Simulation summary

Task: estimate the PBEsol + dilute-defect thermodynamics result for TiSi2 (Cmcm) (0.2 at.% Si-rich) (remark: the same calculation in r2SCAN missed its lab check on diffusion in compounds; a lower path may exist).
Answer: Ea^eff (V_Ti, a axis, 300 °C), formation + migration 4.02 eV, effective Ea of diffusion by the divacancy mechanism at 300 °C, a direction, sum of formation and migration energies 3.84 eV and effective diffusion activation energy Ea at 300 °C, Ti self-interstitial mechanism, a direction, sum of formation and migration energies 8.08 eV